First-principles data

hafnium oxide (Pca2₁, #29), F–La complex (F(O)–La(Hf)), charge -1, spin 1/2, on the O site with 3 Hf at a mean 2.10 Å, about C1 symmetry, nucleus: F with 2 Hf at 2.15 to 2.17 Å and 1 La at 2.47 Å, part of the defect, 2.15 Å from the atom with the most spin | DD-PBE0 on HSE06 geometries (remark: this charge is never the stable one; the electron may be partly the host's own) | isotropic ¹⁹F hyperfine coupling constant: -2.47 MHz | anisotropic ¹⁹F hyperfine constant b (A∥ = a + 2b): 3.70 MHz | Voronoi atomic spin population ρ: 0.007 electrons